Calculations on a tin–gallium defect pair (Sn(Si)–Ga(Si)) in diamond cubic silicon (charge 0, spin 1/2, about C3v symmetry, nucleus: Si with 4 Si at 2.35 to 2.36 Å, 3.87 Å from the atom with the most spin, mean of 3 alike) with HSE06 hybrid DFT (remark: probably depends on the cell's size; the isotropic part lacks core polarization) yield a ²⁹Si a_iso of -6.25 MHz and an axial component b of the ²⁹Si hyperfine tensor (A∥ = a + 2b) of -4.17 MHz.
Calculations on gaseous GeFCl2 (name: dichlorofluorogermyl radical) with ωB97M-V//ωB97X-D3(BJ) yield a Cl 3p weight in the excess-electron MO of the relaxed anion of 40 %, a Ge 4s weight in the excess-electron MO of the relaxed anion of 29 %, a Ge 4p weight in the excess-electron MO of the relaxed anion of 21 %, a F 2p weight in the excess-electron MO of the relaxed anion of 8 % and an RMS orbital radius of the additional electron in the relaxed negative ion of 2.0 Å.
Calculations on P-3m1 Pt2Al3(01-12) with 15.9 O atoms per nm², deposited at random and annealed (mean value from 2 model surfaces, 151 Å² per periodic surface cell) with r2SCAN meta-GGA (remark: not checked against measurements) yield a share of surface-reflected electrons that conserve k∥ of 0.45 and an interband reflection probability of electrons of 0.58.
Calculations on cobalt at a substitutional site in germanium-I (energetically preferred configuration in each charge state) with DD-r²SCAN yield a triply degenerate eigenvalue of the elastic dipole tensor (q = -2, EF = Ev, > 0 for dilatation of the crystal) of -0.6 eV.
Calculations on a Pca2_1 HfO2 (001) slab in vacuum (4 cation layers) (polar axis [001], adsorbed species: OH⁻ (positive face) and H⁺ (negative face), 1 each per 26 Å²) with r²SCAN+rVV10 (remark: not checked against measurements) yield an average bond length of 2-fold coordinated O at the negative polar surface of 2.00 Å, a mean QTAIM charge of O coordinated by 2 cations at the negative-polarization surface of -1.25 e, an average bond length of 3-fold coordinated O at the negative polar surface of 2.15 Å, a mean QTAIM charge of O coordinated by 3 cations at the negative-polarization surface of -1.35 e, a mean length of the bonds from OH to its 2 coordinating metal ions at the negative polar termination of 2.17 Å and an avg. Bader partial charge of OH (bound to 2 cations, negative polar surface) of -0.67 e.
With rev-vdW-DF2, we obtain for solid Sn(Me)3(OH) (chain structure, space group P21, an ordered model of a disordered crystal) a volumetric mass density of 2.093 g/cm3, a lattice parameter along the unique axis of 6.654 Å and a lowest Γ-point optical phonon wavenumber of 32 cm^-1.
With r²SCAN+rVV10 with HSE06 band edges + a hydrogenic model with r²SCAN's band mass, we obtain for boron replacing antimony in gallium antimonide-I (growth conditions chosen to minimise the dopant's formation energy, chemical potentials of 0 eV (B) and -0.42 eV (Sb) referenced to the elements) (remark: an unsure finite-size correction; not checked against measurements) an energy of formation for net charge 0 with the electron chemical potential at the VBM of 2.18 eV and an energy of formation for net charge -1 with the electron chemical potential at the VBM of 2.20 eV.
With r2SCAN meta-GGA, we obtain for an In atom (bonded to 6 O; 2.54 Å from the defect) at interstitial H (charge +1; as a hydroxyl; nearest metals In at 2.5 Å, In at 2.7 Å, Ga at 2.7 Å, Ga at 2.9 Å and In at 3.1 Å) in InGaZnO4 (amorphous) (remark: not checked against measurements; a learned potential made the glass; without the cell's charged background, about 0.2 eV higher per unit of positive charge; with the core hole its sign may differ) an In 1s binding energy shift without final-state effects, relative to the In average in the defect-free film of -0.03 eV and an initial-state In 1s core-level shift (CLS) from the same atom's binding energy in the pristine structure of 0.27 eV.
With ωB97M-V//ωB97X-D3(BJ), we obtain for the gas-phase dissociation BMe(OMe)2 → B(OMe)2 + CH3 (remark: not checked against measurements) a BDE at 0 K of 4.59 eV.
Calculations on a free-standing 1.73 nm diameter [111] nanowire of cubic tantalum (Ta) (Im-3m) (37 atoms per unit cell) with r2SCAN meta-GGA (remark: not checked against measurements; magnetic here, unlike the bulk, perhaps spuriously) yield a per-atom excess energy E_exc vs. bulk (0 K) of 0.699 eV per atom and an excess energy normalized by the nominal surface area at 0 K of 2.67 J/m2.
With HSE06//r²SCAN+rVV10, we obtain for bare α-quartz SiO2(0001), closed by siloxane bridges (remark: this level lies at the slab's back; a thin slab's edges, which may be those of its other face) an EV relative to E_vac of -9.68 eV.
With HSE06 on r²SCAN geometries, we obtain for an H atom (of a hydroxyl; nearest O at 0.972 and 2.25 Å; its O has Zn at 2.02 Å (which has 4 O), Zn at 2.04 Å (4 O), Zn at 2.20 Å (5 O)) at interstitial H (charge +1; as a hydroxyl; nearest metals Zn at 2.4 Å, Zn at 2.4 Å, Zn at 2.6 Å, Zn at 2.7 Å and Zn at 2.7 Å) in amorphous InZnO_x (In/Zn = 1/5) (remark: such values missed their lab check, which had only other elements; a learned potential made the glass) a C_Q(²H) of 0.280 MHz and a quadrupolar asymmetry of 0.04.
With DFT-LDA, we obtain for 8-layer WSe2 with AbA BcB CaC AbA BcB CaC AbA BcB stacking (bottom-up stacking notation, uppercase anions) (remark: not checked against measurements) a change in average atomic-site electrostatic potential from layer 7 to layer 8 (numbered from the bottom up) of -78.0 mV.
Calculations on tetragonal Ta5Sb4 (I4/m) (r2SCAN-optimized geometry) with r²SCAN + SOC + Boltzmann transport with a constant mean free path (remark: the same calculation in r2SCAN missed its lab check; a component's sign depends on the scattering that is assumed) yield an ordinary low-field Hall coefficient RH for B ∥ a at 295 K (negative for electrons) of 1.40 ×10⁻¹⁰ m³/C, an initial slope dρ_H/dB of the ordinary Hall resistivity at 295 K for B ∥ c (negative if electron-like) of -14.4 ×10⁻¹⁰ m³/C and a direction-averaged ordinary low-field Hall coefficient RH at 295 K (negative for electrons) of -3.87 ×10⁻¹⁰ m³/C.
With TASK on r²SCAN geometries, we obtain for the P42/mnm phase of SnO2 containing 1.1×10²¹ selenium atoms per cm³ in place of 2.08% of its oxygen atoms (periodic array of neutral dopants, at the undoped r2SCAN lattice, site symmetry m, no spin-orbit coupling) (remark: not checked against measurements; another form is close in energy, and other methods may prefer it) a ΔEV on doping (host-core aligned) of -0.080 eV, a Bloch character retained by the valence band edge of 84 %, a Se share of the VB edge of 1.7 %, a doping-induced conduction band edge shift (aligned at the host cores) of 0.107 eV, a spectral weight retained by the conduction band edge of 97 % and an atom-projected weight of Se at the conduction band edge EC of 1.9 %.
Calculations on the reaction Si2H6(g) → SiH3* + SiH3* (dissociative adsorption; SiH3 goes to the Si atom and SiH3 to the Ge atom) at the two atoms of one dimer (bare Si and bare Ge) on Si(001)-(2×1):H surface, apart from the reacting sites (surface cell area 2.36 nm²) with transition-state theory on ωB97M-V//r²SCAN+rVV10 (remark: r2SCAN+rVV10 missed its lab check on barriers) yield a common logarithm of the rate constant in s⁻¹ for the adsorbed reactant to cross the barrier at 800 °C of 8.8 and a common logarithm of the rate constant in s⁻¹ for the adsorbed reactant to cross the barrier at 1000 °C of 9.3.
Calculations on the homogeneous gas reaction in which TiCl4 and Al(C2H5)3 swap ligands to yield Ti(C2H5)Cl3 and Al(C2H5)2Cl with ωB97M-V//ωB97X-D3(BJ) (remark: not checked against measurements) yield a H(TS) − ΣH(isolated starting reactants) at 298 K for step 1 of 2 on the singlet path of -18.4 kJ mol⁻¹.
Calculations on cobalt replacing zinc in wurtzite zinc oxide (charge 0, spin 3/2, about C3v symmetry, nucleus: O with 3 Zn at 1.97 Å and 1 Co at 1.99 Å, 1.99 Å from the atom with the most spin, mean of 4 alike) with r²SCAN on HSE06 geometries (remark: in a test radical the isotropic part was over 25% off the all-electron value) yield an a_iso(¹⁷O) of -14.5 MHz and an axial component of the ¹⁷O hyperfine tensor, (A∥ − A_iso)/2 of -2.62 MHz.
With rev-vdW-DF2//r²SCAN+rVV10, we obtain for tetrakis(tert-butoxo)hafnium adsorbed on a full inhibitor layer of ethanol (bound by EtOH → C2H5O* + ½ H2; 6.7 per nm²), less one molecule per cell, on clean (110) facet of W (1.48 nm² surface unit cell) (remark: not checked against measurements; the reference layer relaxed to a lower form) an adsorption energy of the intact molecule, negative when bound of -0.79 eV.
Calculations on the second transition state in the aqueous cleavage of the Si-O bond of C6H18O3Si3 (SMILES C[Si]1(C)O[Si](C)(C)[O:2][Si:1](C)(C)O1, between its mapped atoms) by acid hydrolysis with H3O⁺ (3 further explicit waters, etchant at 1 mol/L, associative path; at this point: Si-O breaks and H transfer) with ωB97M-V/SMD//B3LYP-D4 yield a Wiberg bond order (WBO) of the silicon–oxygen bond to the leaving group of 0.21, an IAO atomic charge at the Si centre of 1.65 e and an IAO partial charge of the leaving oxygen atom of -0.86 e.
With r²SCAN+rVV10//rev-vdW-DF2, we obtain for SiH2OCH3 adsorbed on the (10-12) facet of NbSi2 with Si as the terminating layer (remark: the same calculation in rev-vdW-DF2 missed its lab check; the surface itself rearranges) a formation energy relative to CH4(g), H2O(g), SiH4(g) and H2(g) of -0.79 eV.
With PBE0-D3(BJ)//ωB97X-D3(BJ), we obtain for the gas-phase dissociative electron attachment e⁻ + BCl2(OMe) → BCl2⁻ + OCH3 (remark: not checked against measurements) a thermochemical threshold at 0 K of 4.41 eV.
Calculations on a shorted capacitor of tetragonal (P4mm) BaTiO3 (001) between RuO2-ended SrRuO3(001) electrodes (17 cation planes thick, ending in BaO, cubic perovskite SrRuO3 strained to fit the film, abrupt single-domain model, with Sr in place of all the outermost cations at its top interface, polarized away from the top interface, planes counted from the interface that the polarization points away from) with r²SCAN+rVV10 (remark: not checked against measurements) yield an out-of-plane component of the cation–anion relative polar displacement for cation layer 7 of 0.06 Å, an out-of-plane component of the cation–anion relative polar displacement for cation layer 8 of 0.08 Å, an out-of-plane component of the cation–anion relative polar displacement for cation layer 9 of 0.06 Å, an out-of-plane component of the cation–anion relative polar displacement for cation layer 10 of 0.08 Å, an out-of-plane component of the cation–anion relative polar displacement for cation layer 11 of 0.06 Å and an out-of-plane component of the cation–anion relative polar displacement for cation layer 12 of 0.08 Å.
With rev-vdW-DF2, we obtain for the splitting of SiHCH3* into CH3* and SiH* on the NiSi2(111) surface with silicon as the outermost layer (remark: not checked against measurements) a ΔE_rxn (species adsorbed separately) of -0.24 eV.
With HSE06 on r²SCAN geometries, we obtain for a Ga atom (bonded to 4 O; 2.40 Å from the defect) at interstitial H (charge -1; as H on metal; nearest metals Zn at 1.6 Å, Ga at 2.4 Å, Zn at 2.8 Å, Zn at 2.9 Å and Zn at 3.0 Å) in amorphous In-Ga-Zn oxide (In:Ga:Zn = 1:3:6) (remark: such values missed their lab check; a learned potential made the glass; usually not the lowest form at this charge; the sign means little, as η is near 1) a ⁷¹Ga C_Q of -18.7 MHz.
Calculations on the C(CHC)CH(O)CHCHCHCH ring adsorbed on Ru(10-11) with optB88-vdW//rev-vdW-DF2 (remark: the same calculation in rev-vdW-DF2 missed its lab check) yield an E_form (ref. CH4(g), H2O(g), H2(g)) of 6.41 eV.
Calculations on wurtzite AlN with Zn on 12.5% of the cation sites and Sn on 12.5% of the cation sites (stress-free, one quasi-random Al36Zn6Sn6N48 cell) with r2SCAN meta-GGA (remark: not checked against measurements) yield a lattice parameter a of 3.176 Å and a unit-cell parameter c of 5.104 Å.
Calculations on Ge on Al's site next to a vacancy of O in alpha-Al2O3 (R-3c) (charge -2, spin 1/2, about C1 symmetry, nucleus: O with 3 Al at 1.76 to 1.83 Å, 2.64 Å from the atom with the most spin) with DD-PBE0 on HSE06 geometries yield an a_iso(¹⁷O) of -56.9 MHz, an axial component of the ¹⁷O hyperfine tensor, (A∥ − A_iso)/2 of -7.94 MHz, an oxygen-17 quadrupole coupling constant (QCC) of 2.88 MHz and an atomic spin population (Voronoi partitioning) of 0.063 electrons.
Calculations on gaseous RuF3 (name: ruthenium trifluoride) with binary-encounter-Bethe (BEB) theory on Hartree-Fock orbitals with an ωB97M-V threshold (remark: not checked against measurements; Hartree-Fock's electronic state may differ from DFT's) yield a total electron ionization cross section at 12 eV of 0.0232 Å², a total electron ionization cross section at 15 eV of 0.112 Å², a total electron ionization cross section at 20 eV of 0.868 Å², a total electron ionization cross section at 30 eV of 2.99 Å², a total electron ionization cross section at 50 eV of 5.27 Å² and a total electron ionization cross section at 70 eV of 6.26 Å².
With r²SCAN+rVV10, we obtain for an adatom of Ag on free-standing monolayer 2H-MoS2 (remark: not checked against measurements) an E^f[D^0] with fcc Ag as the Ag reservoir of 2.29 eV.
With r²SCAN+rVV10, we obtain for theta-CuAl2 (I4/mcm) a change in equilibrium volume relative to rev-vdW-DF2 of -3.4 %.
With PBE0-D3(BJ)//ωB97X-D3(BJ), we obtain for the gas-phase reaction e + Mg(OH)2 → OH⁺ + Mg(OH) + 2e (remark: not checked against measurements) a thermochemical threshold at 0 K of 17.37 eV.